{"formula": "CsNa2H2F", "sg": "Immm", "case": "(010) surface, 11.5 Å film", "xc": "PBEsol", "specific surface energy [J m⁻²]": 0.22}
{"formula": "La3Au3Zn8", "sg": "P-1, No. 2", "xc": "HSE06", "average DOS within approximately ±0.4 eV of the Fermi level [states/eV per atom]": 0.417}